First-principles data

According to optPBE-vdW, the (100) surface of Ca2Rh2Sb in C2/c (14.4 Å film) has a D(E) averaged from about 0.2 eV below to about 0.2 eV above E_F of 0.391 states/eV per atom.